Computed values

Al1 Cs2 H5 (#123) by LDA => formation energy -0.5 eV per atom
Al4 Ta1 (#166) by PBEsol => volume 17 Å³ per atom
Ba1 Co2 F6 (#162), under uniaxial strain of +1.6% in the [11-20] direction by HSE06 (remark: without LO-TO splitting) => highest zone-center phonon 439 cm⁻¹
ordered MgSe<sub>0.2</sub>Te<sub>0.8</sub> (#119), at the lattice parameters of Mg<sub>5</sub>STe<sub>4</sub> by r2SCAN => mean distance to the nearest neighbour 2.712 Å, mean distance from the Se site to its 4 nearest neighbours 2.597 Å
CuAu-ordered In<sub>0.5</sub>Ga<sub>0.5</sub>P, under uniaxial strain of +0.5% in the [001] direction by rVV10 => energy relative to the unstrained cell 0.122 meV/atom, uniaxial stress, positive in tension 0.349 GPa
Sc3SeP2 (Immm) by LDA => formation energy -1.7 eV per atom
Pt5Ag (Cmmm) by r2SCAN => formation energy 0.0 eV per atom
C3 Ta1 Ti1 V1 (#44) by PBEsol => longitudinal speed of sound in a polycrystal 8.244 km/s, transverse speed of sound in a polycrystal 4.975 km/s, elastic Debye temperature 762.5 K